compound & case & theory & remark & ground-state-site segregation energy from an interstitial site in bulk Al₃Sc (negative if energetically favourable) [eV] \\
\hline
fluorine interstitial at the coincident-site interface joining Al₃Sc(111) to the N-terminated WC-type TaN(0001) face & 1 solute per 0.87 nm², 1:4 surface unit cell match, twist angle 0°, TaN strain -1.6% and -1.6% & r2SCAN & not checked against measurements; an idealized interface, with no sites tried inside the TaN & -1.13 \\